Simulation summary

GGA-PBEsol predicts that the band of the symmetric C-H stretch of CH3 bonded to Si (3 modes per cell) at the reacting site after the step O-H* + SiMe3(NMe2) → O-SiMe3* + HNMe2 on SiO2(101) (α-cristobalite, 4.9 single silanols/nm²) (1.6 nm² cell) (remark: the product may have lower forms) has a mean length of the stretching bonds of 1.104 Å. rev-vdW-DF2 predicts that the band of the antisymmetric Ru-C stretch of CH2 bonded to three Ru (the lower in wavenumber of 2 such; one mode per cell) at the reacting site after the step Me* → CH2* + H* (earlier: Me is adsorbed alone) on pristine Ru(0001) (1.0 nm² cell) (remark: the product may have lower forms) has a mean length of the stretching bonds of 2.148 Å. GGA-PBEsol predicts that the band of the O-H stretch of OH bonded to two Hf (2 modes per cell) at the reacting site after the step O-H* + O-HfCl3* → (O)2HfCl2* + HCl (earlier: HfCl4 binds at O-H and loses Cl as HCl) on amorphous HfO2 with 6.7 OH per nm² (1.2 nm² cell) (remark: one small patch, and a learned potential made the glass; the product may have lower forms) has a mean length of the stretching bonds of 0.974 Å. r2SCAN+rVV10 gives the band of the antisymmetric N-C stretch of CH3 bonded to N (one mode per cell) at the reacting site after the step N-H* + SiMe3(NMe2) → N-SiMe2(NMe2)* + CH4 on β-phase Si3N4 (0001) surface with areal densities of 6.0 NH2/nm² and 6.0 NH/nm² (1.5 nm² cell) (remark: the product may have lower forms) a mean length of the stretching bonds of 1.453 Å and a Cartesian force constant between the bond's two atoms (along the bond) of 20.5 eV/Å². rev-vdW-DF2 gives the band of the Si-N stretch of NH2 bonded to Si (2 modes per cell) at the reacting site before the step N-H* + Hf(NEtMe)4 → N-Hf(NEtMe)3* + HNEtMe on (2×1)-reconstructed Si(100) surface with each dimer capped by one NH2 and one H and all NH2 on the same side of the row (1.2 nm² cell) a mean length of the stretching bonds of 1.758 Å. r2SCAN+rVV10 predicts that the band of the Si-H stretch of SiH2 bonded to N and O (the higher in wavenumber of 2 such; one mode per cell) at the reacting site before the step O-H* + O-SiH2(NEt2)* → (O)2SiH2* + HNEt2 (earlier: SiH2(NEt2)2 binds at O-H and loses NEt2 as HNEt2) on amorphous InGaZnO4 with 6.9 OH per nm² (1.2 nm² cell) (remark: one small patch, and a learned potential made the glass) has a mean length of the stretching bonds of 1.485 Å and a Cartesian force constant between the bond's two atoms (along the bond) of 15.9 eV/Å².